compound & symmetry & system & functional & calculated bandgap [eV] & experiment \\
\hline
wurtzite CdO & #186 & -2% uniaxial strain along [11-20] & DFT-LDA & 0.0 & unstrained CdO (rocksalt, Fm-3m): band gap = 0.84 eV (300 K, indirect) \\